First-principles data

According to LC-ωPBE-D3(BJ)/SMD//B3LYP-D4, the aqueous cleavage of the Si-O bond of Si(OSiH3)3-OH (a cluster model of SiO2) by H3PO4 (3 further explicit waters, etchant at 1 mol/L, associative path) (remark: this method missed its lab check; the change with temperature is unreliable) has a log10 of the Eyring rate per bond in s⁻¹ (80 °C, 1 mol/L of etchant) of 1.3 and a log10 of the Eyring rate per bond in s⁻¹ (160 °C, 1 mol/L of etchant) of 1.2.
According to PBE0-D3(BJ)/SMD//B3LYP-D4, HF/AcOH-induced Ge–Si scission in GeH2(SiH3)-SiH3 (a cluster mimicking SiGe) in aqueous medium (microsolvated by 3 additional H2O, c(preassociated etchant) = 1 mol/L, direct path without an adduct) (remark: this method missed its lab check; the change with temperature is unreliable; ωB97M-V's barriers for Ge and SiGe are far above those from measured etch rates) has a log10 of the Eyring rate per bond in s⁻¹ (80 °C, 1 mol/L of preassociated etchant) of -13.2.
At the LC-ωPBE-D3(BJ)/SMD//B3LYP-D4 level, the reaction of H3O⁺(aq) with the GaSb model cluster GaCl2(H2O)-SbH2 that hydrolyzes the Ga–Sb bond (hydrolysis in 1 M etchant with 3 extra explicit solvent waters) (remark: this method missed its lab check; the change with temperature is unreliable; the metal has fewer neighbors than in many solids, so may react far more easily than its film; the metal may hold too few waters; ωB97M-V's barriers on metals are below measured ones) shows a log10 of the Eyring rate per bond in s⁻¹ (80 °C, 1 mol/L of etchant) of 0.3 and a log10 of the Eyring rate per bond in s⁻¹ (160 °C, 1 mol/L of etchant) of 0.8.
At the ωB97M-V/C-PCM//B3LYP-D4 level, the aqueous oxidation of the Si-Si bond of SiH2(SiH3)-SiH3 (a cluster model of silicon) by H2O2 with H3O⁺ (3 additional explicit water molecules, 1 M preassociated etchant, single-step oxidation) (remark: this method missed its lab check; the change with temperature is unreliable; probably too high, as this functional overestimates saddles with a long O-O bond) shows a log10 of the Eyring rate per bond in s⁻¹ (80 °C, 1 mol/L of preassociated etchant) of -8.5.
At the r²SCAN-D4/SMD//B3LYP-D4 level, Ge-Si bond oxidation in an aqueous medium with H2O2 as the oxidizing agent (SiGe represented by a Ge(SiH3)(OH)2-SiH3 cluster) (no further explicit waters, etchant at 1 mol/L, one-step oxidation) (remark: this method missed its lab check; the change with temperature is unreliable; B3LYP-D4 and ωB97M-V disagree, so the saddle may be misplaced; a lower path may exist; ωB97M-V's barriers for Ge and SiGe are far above those from measured etch rates) shows a log10 of the Eyring rate per bond in s⁻¹ (80 °C, 1 mol/L of etchant) of -1.4.
According to ωB97M-V/C-PCM//B3LYP-D4, the aqueous cleavage of the Si-C bond of Si(CH2SiH3)F2-CH2SiH3 (a cluster model of SiC or SiCO) by HF (3 further explicit waters, etchant at 1 mol/L, associative path) (remark: this method missed its lab check; the change with temperature is unreliable) has a log10 of the Eyring rate per bond in s⁻¹ (80 °C, 1 mol/L of etchant) of -12.9.
According to ωB97M-V/C-PCM//B3LYP-D4, the oxidation of the Ge–Si bond in the SiGe cluster model GeH2(SiH3)-SiH3 by ClO⁻ in water (+3 explicit H2O, 1 M etchant, 1-step oxidation) (remark: this method missed its lab check; the change with temperature is unreliable; ωB97M-V's barriers for Ge and SiGe are far above those from measured etch rates) has a log10 of the Eyring rate per bond in s⁻¹ (80 °C, 1 mol/L of etchant) of 3.1.
At the r²SCAN-D4/SMD//B3LYP-D4 level, the reaction of H3O⁺(aq) with the Sc2O3 model cluster Sc(OH)F(H2O)-OSc(OH)2(H2O) that hydrolyzes the Sc–O bond (hydrolysis in 1 M etchant with 3 extra explicit solvent waters) (remark: this method missed its lab check; the change with temperature is unreliable; the metal has fewer neighbors than in many solids, so may react far more easily than its film; the metal may hold too few waters; ωB97M-V's barriers on metals are below measured ones; forms with a further bridge, which can be much lower, were left out) shows a log10 of the Eyring rate per bond in s⁻¹ (80 °C, 1 mol/L of etchant) of 4.9 and a log10 of the Eyring rate per bond in s⁻¹ (160 °C, 1 mol/L of etchant) of 6.1.
According to r²SCAN-D4/SMD//B3LYP-D4, the silicon nitride wet-etch step in which aqueous H3O⁺ breaks the Si-N bond of the model cluster SiH(OH)2-NHSiH3 by acid hydrolysis (plus 3 explicit H2O, etchant conc. 1 M, proceeding associatively) (remark: this method missed its lab check; the change with temperature is unreliable; the vibrations don't confirm a saddle; ωB97M-V's Si-N barriers are far below those from measured etch rates) has a log10 of the Eyring rate per bond in s⁻¹ (80 °C, 1 mol/L of etchant) of 5.5 and a log10 of the Eyring rate per bond in s⁻¹ (160 °C, 1 mol/L of etchant) of 5.1.
At the LC-ωPBE-D3(BJ)/SMD//B3LYP-D4 level, the H3PO4-assisted Si-N hydrolysis step in aqueous etching of SiBN (modeled by the Si(OH)3-NHBH2 cluster) (3 more waters included explicitly, 1 mol dm⁻³ etchant, proceeds directly with no adduct) (remark: this method missed its lab check; the change with temperature is unreliable; ωB97M-V's Si-N barriers are far below those from measured etch rates) shows a log10 of the Eyring rate per bond in s⁻¹ (80 °C, 1 mol/L of etchant) of -2.8 and a log10 of the Eyring rate per bond in s⁻¹ (160 °C, 1 mol/L of etchant) of -1.7.
According to PBE0-D3(BJ)/SMD//B3LYP-D4, the ring opening of SiH2(SiH2)4 (an amorphous Si cluster model) by HF2⁻ in aqueous solution at the Si-Si bond of SiH2-SiH2 (plus 3 explicit H2O, etchant conc. 1 M, proceeding associatively) (remark: this method missed its lab check; the change with temperature is unreliable; rough, as its top isn't a saddle) has a log10 of the Eyring rate per bond in s⁻¹ (80 °C, 1 mol/L of etchant) of -2.3.
At the LC-ωPBE-D3(BJ)/SMD//B3LYP-D4 level, HF-induced Ge–N bond rupture in the oxidized germanium nitride surface model Ge(OH)3-NH2 under aqueous conditions (plus 3 explicit H2O, etchant conc. 1 M, proceeding associatively) (remark: this method missed its lab check; the change with temperature is unreliable; a structure keeps a stray imaginary mode) shows a log10 of the Eyring rate per bond in s⁻¹ (80 °C, 1 mol/L of etchant) of 7.4.
According to ωB97M-V/C-PCM//B3LYP-D4, the aqueous cleavage of the Si-N bond of Si(OH)3-NHBH2 (a cluster model of SiBN) by H3PO4 (3 further explicit waters, etchant at 1 mol/L, direct path with no adduct) (remark: this method missed its lab check; the change with temperature is unreliable; ωB97M-V's Si-N barriers are far below those from measured etch rates) has a log10 of the Eyring rate per bond in s⁻¹ (80 °C, 1 mol/L of etchant) of -3.7 and a log10 of the Eyring rate per bond in s⁻¹ (160 °C, 1 mol/L of etchant) of -2.5.
At the PBE0-D3(BJ)/SMD//B3LYP-D4 level, HF attack on a GeF3-SiH3 cluster representing SiGe with Ge–Si bond rupture in aqueous medium (plus 3 explicit H2O, etchant conc. 1 M, proceeding associatively) (remark: this method missed its lab check; the change with temperature is unreliable; ωB97M-V's barriers for Ge and SiGe are far above those from measured etch rates) shows a log10 of the Eyring rate per bond in s⁻¹ (80 °C, 1 mol/L of etchant) of -15.3.
According to PBE0-D3(BJ)/SMD//B3LYP-D4, the H3PO4-assisted Si-O hydrolysis step in aqueous etching of SiO2 (modeled by the Si(OH)3-OSi(OH)F2 cluster) (plus 3 explicit H2O, etchant conc. 1 M, proceeding associatively) (remark: this method missed its lab check; the change with temperature is unreliable) has a log10 of the Eyring rate per bond in s⁻¹ (80 °C, 1 mol/L of etchant) of 1.2 and a log10 of the Eyring rate per bond in s⁻¹ (160 °C, 1 mol/L of etchant) of 1.2.
According to PBE0-D3(BJ)/SMD//B3LYP-D4, the aqueous cleavage of the Si-N bond of SiH2(NH2)-NHSiH3 (a cluster model of hydrogen-rich nitride or polysilazane) by HF with H3O⁺ (3 further explicit waters, etchant at 1 mol/L, its parts already together, associative path) (remark: this method missed its lab check; the change with temperature is unreliable; probably overstates the barrier, as another protonated group would leave first; ωB97M-V's Si-N barriers are far below those from measured etch rates) has a log10 of the Eyring rate per bond in s⁻¹ (80 °C, 1 mol/L of preassociated etchant) of 9.2.
At the DLPNO-CCSD(T)/CBS//B3LYP-D4 plus ωB97M-V/SMD solvation level, the aqueous cleavage of the Ge-Si bond of Ge(SiH3)(OH)2-SiH3 (a cluster model of SiGe) by HF2⁻ (no further explicit waters, etchant at 1 mol/L, associative path) (remark: this method missed its lab check; the change with temperature is unreliable; with so few waters the separated reactants lie too high, so the etchant seems too reactive; ωB97M-V's barriers for Ge and SiGe are far above those from measured etch rates) shows a log10 of the Eyring rate per bond in s⁻¹ (80 °C, 1 mol/L of etchant) of -6.3.
According to PBE0-D3(BJ)/SMD//B3LYP-D4, the Ga-O bond-breaking step in the aqueous HF etching of In, Ga, Zn or Sn oxide (e.g. IGZO or ITO, modeled by the Ga(OH)2(H2O)-OIn(OH)2(H2O) cluster) (1 M etchant, 3 more waters treated explicitly, bond from the metal to the incoming group forms first) (remark: this method missed its lab check; the change with temperature is unreliable; the metal has fewer neighbors than in many solids, so may react far more easily than its film; the metal may hold too few waters; ωB97M-V's barriers on metals are below measured ones; forms with a further bridge, which can be much lower, were left out) has a log10 of the Eyring rate per bond in s⁻¹ (80 °C, 1 mol/L of etchant) of 7.9.
At the DLPNO-CCSD(T)/CBS//B3LYP-D4 plus ωB97M-V/SMD solvation level, the aqueous cleavage of the Si-O bond of Si(OH)2F-OSi(OH)3 (a cluster model of SiO2) by HF (3 further explicit waters, etchant at 1 mol/L, associative path) (remark: this method missed its lab check; the change with temperature is unreliable) shows a log10 of the Eyring rate per bond in s⁻¹ (80 °C, 1 mol/L of etchant) of 4.0.
At the LC-ωPBE-D3(BJ)/SMD//B3LYP-D4 level, Si–O bond cleavage in Si(OSiH3)(OH)2-OSiH3 (SiO2 cluster model) by HO2⁻ in aqueous solution with the anion's O–O bond left intact (plus 3 explicit H2O, etchant conc. 1 M, proceeding associatively) (remark: this method missed its lab check; the change with temperature is unreliable) shows a log10 of the Eyring rate per bond in s⁻¹ (80 °C, 1 mol/L of etchant) of 1.9.
According to ωB97M-V/C-PCM//B3LYP-D4, the aqueous cleavage of the Mo-O bond of MoO2(OH)-OMoO2OH (a cluster model of MoO3) by two HF (3 further explicit waters, etchant at 1 mol/L, its parts already together, a path on which the metal first binds the new group) (remark: this method missed its lab check; the change with temperature is unreliable; the metal has fewer neighbors than in many solids, so may react far more easily than its film; the metal may hold too few waters; ωB97M-V's barriers on metals are below measured ones; forms with a further bridge, which can be much lower, were left out) has a log10 of the Eyring rate per bond in s⁻¹ (80 °C, 1 mol/L of preassociated etchant) of 4.6.
At the r²SCAN-D4/SMD//B3LYP-D4 level, the aqueous cleavage of the Ge-S bond of Ge(OH)3-SGeH3 (a cluster model of sulfur-passivated germanium) by water (3 further explicit waters, in pure water, associative path) (remark: this method missed its lab check; the change with temperature is unreliable) shows a log10 of the Eyring rate per bond in s⁻¹ (80 °C, in pure water) of 0.0 and a log10 of the Eyring rate per bond in s⁻¹ (160 °C, in pure water) of 0.5.
At the r²SCAN-D4/SMD//B3LYP-D4 level, the oxidative attack of aqueous H2O2 on the Si–C bond of the Si(OH)3-CH3 cluster used to model a low-κ organosilicate (microsolvated by 3 additional H2O, c(etchant) = 1 mol/L, oxidation in multiple steps) (remark: this method missed its lab check; the change with temperature is unreliable) shows a log10 of the Eyring rate per bond in s⁻¹ (80 °C, 1 mol/L of etchant) of -6.3.
At the ωB97M-V/C-PCM//B3LYP-D4 level, the aqueous cleavage of the Si-Br bond of SiH(SiH3)2-Br (a cluster model of silicon after a halogen's etch) by OH⁻ (3 further explicit waters, etchant at 1 mol/L, direct path with no adduct) (remark: this method missed its lab check; the change with temperature is unreliable; rough, as its top isn't a saddle) shows a log10 of the Eyring rate per bond in s⁻¹ (80 °C, 1 mol/L of etchant) of 5.9.